{"formula": "ZrTiN2", "sg": "I41/amd", "xc": "LDA", "remark": "doubtful: it includes the strain energy of another functional's geometry", "formation energy per atom [eV/atom]": -2.10}